First-principles data

Crystal & Symmetry & Functional & Volume [Å³/atom] \\
\hline
Ta$_{3}$Nb$_{9}$Cr$_{4}$ & #221 & DFT (r2SCAN) & 16.3 \\